Simulation summary

Calculations on an isolated slab with 8 metal-atom layers built from bulk P42/nmc Hf0.5Zr0.5O2 in the (112) orientation (hkl for a 3.6 × 3.6 × 5.2 Å cell, Hf/Zr planes alternating, 1 × (O → 2 F) per face per 37 Å²) with HSE06 on r2SCAN+rVV10 geometries (remark: not checked against measurements; it may have no barrier to the lower form; only metastable; the k-mesh can miss a band edge) yield an ionisation energy (face with the higher vacuum level) of 9.44 eV, an ionisation energy (face with the lower vacuum level) of 9.20 eV, an electron affinity (face with the higher vacuum level) of 3.82 eV, an electron affinity (face with the lower vacuum level) of 3.58 eV and a theoretical band gap (counting any surface states) of 5.62 eV.